Computed values

We ran rev-vdW-DF2 on a (100) slab of WTiSi2 (No. 31) (7.9 Å thick layer) and found that its D(E) averaged from about 0.2 eV below to about 0.2 eV above E_F is 0.760 states/eV per atom.
When the (110) surface of Ta5Ru (C2/m) (9.2 Å film) is calculated with SCAN+rVV10, the D(E) averaged from about 0.2 eV below to about 0.2 eV above E_F is 0.776 states/eV per atom.
We ran hybrid DFT (HSE06) on a (010) slab of HfTaNiSi2 (No. 12) (7.6 Å thick layer) and found that its D(E) averaged from about 0.2 eV below to about 0.2 eV above E_F is 0.460 states/eV per atom.
When a (010) slab of CaMg3Zn (No. 11) (8.5 Å thick layer) is calculated with OFR2 (remark: doubtful), the D(E) averaged from about 0.2 eV below to about 0.2 eV above E_F is 0.491 states/eV per atom.
We ran DFT-PBEsol on a (0001) slab of C40 tantalum digermanide (9.0 Å thick layer) and found that its D(E) averaged from about 0.2 eV below to about 0.2 eV above E_F is 0.683 states/eV per atom.
We ran HISS on a (110) film of VRu (about 13 Å thick) and found that its D(E) averaged from about 0.2 eV below to about 0.2 eV above E_F is 0.786 states/eV per atom.
We ran rev-vdW-DF2 on PdTa2Te6 (No. 12) and found that its D(E) averaged from about 0.2 eV below to about 0.2 eV above E_F is 0.283 states/eV per atom.
When a (10-10) film of TiCr2 (about 8 Å thick, with Mn for the outermost Cr) is calculated with DFT (r2SCAN) (remark: doubtful), the D(E) averaged from about 0.2 eV below to about 0.2 eV above E_F is 0.988 states/eV per atom, the spin polarization near E_F is 1.51 % and the largest local spin magnetic moment μ_spin is 3.386 Bohr magnetons.
When the (0001) surface of Pd3Cu (P63/mmc) (6.7 Å film) is calculated with DFT-PBEsol (remark: doubtful), the D(E) averaged from about 0.2 eV below to about 0.2 eV above E_F is 1.417 states/eV per atom.
We ran DFT (r2SCAN) on Ti3CoS6 (No. 148) and found that its D(E) averaged from about 0.2 eV below to about 0.2 eV above E_F is 0.538 states/eV per atom.
We ran DFT (r2SCAN) on a (11-20) slab of Ti3AsSe3 (No. 176) (9.8 Å thick layer) and found that its D(E) averaged from about 0.2 eV below to about 0.2 eV above E_F is 0.538 states/eV per atom.
When a thin film exposing the (10-10) face of TaW6 (film thickness ~10 Å, {541}-oriented with respect to the parent cubic axes, Re in place of the outermost W) is calculated with DFT-PBEsol, the D(E) averaged from about 0.2 eV below to about 0.2 eV above E_F is 0.657 states/eV per atom.
When a (001) film of RuNiSi (about 10 Å thick (on the ordered crystal's own axes), with Co for the outermost Ni) is calculated with HISS, the D(E) averaged from about 0.2 eV below to about 0.2 eV above E_F is 0.276 states/eV per atom, the spin polarization near E_F is -6.09 % and the largest local spin magnetic moment μ_spin is 1.929 Bohr magnetons.
When the (10-10) surface of CaPtSn (P-62m) (19.1 Å film) is calculated with DFT-PBEsol, the D(E) averaged from about 0.2 eV below to about 0.2 eV above E_F is 0.476 states/eV per atom.
We ran DFT (r2SCAN) on MnP-type zirconium monotelluride (No. 62) and found that its D(E) averaged from about 0.2 eV below to about 0.2 eV above E_F is 0.390 states/eV per atom.
We ran DFT (r2SCAN) on CoAlGe (No. 129) and found that its D(E) averaged from about 0.2 eV below to about 0.2 eV above E_F is 0.323 states/eV per atom, its spin polarization near E_F is 18.93 % and its largest local spin magnetic moment μ_spin is 0.670 Bohr magnetons.
When Ta2W3Mo4 (No. 164) is calculated with DFT (r2SCAN) (remark: doubtful), the D(E) averaged from about 0.2 eV below to about 0.2 eV above E_F is 0.344 states/eV per atom.
We ran r²SCAN+SOC on the (110) surface of MgPtCuIn (F-43m) (11.2 Å film) and found that its D(E) averaged from about 0.2 eV below to about 0.2 eV above E_F is 0.328 states/eV per atom.
When a (101) slab of PdAg4Zn5 (No. 123) (6.0 Å thick layer) is calculated with hybrid DFT (HSE06), the D(E) averaged from about 0.2 eV below to about 0.2 eV above E_F is 0.253 states/eV per atom.
We ran DFT (r2SCAN) on a (101) slab of U2SbN2 (No. 139) (3.6 Å thick layer) and found that its D(E) averaged from about 0.2 eV below to about 0.2 eV above E_F is 0.431 states/eV per atom, its spin polarization near E_F is 75.69 % and its largest local spin magnetic moment μ_spin is 1.626 Bohr magnetons.
When a (101) slab of CuSn4 (No. 125) (4.3 Å thick layer) is calculated with DFT (r2SCAN), the D(E) averaged from about 0.2 eV below to about 0.2 eV above E_F is 0.427 states/eV per atom.
We ran DFT-PBEsol on CaCuBi (No. 186) and found that its D(E) averaged from about 0.2 eV below to about 0.2 eV above E_F is 0.073 states/eV per atom, its isotropic shear modulus μ (Hill approximation) is 34.76 GPa, its VRH-averaged elastic modulus E is 85.89 GPa, its c11 is 114.3 GPa, its c12 is 45.05 GPa and its c13 is 33.80 GPa.
We ran DFT (LDA) on the (010) surface of Pd5Se (C2/m) (6.5 Å film) and found that its D(E) averaged from about 0.2 eV below to about 0.2 eV above E_F is 0.933 states/eV per atom.
We ran DFT-PBEsol on a (11-20) slab of scandium antimonide (No. 194) (10.2 Å thick layer) (remark: doubtful) and found that its D(E) averaged from about 0.2 eV below to about 0.2 eV above E_F is 0.399 states/eV per atom.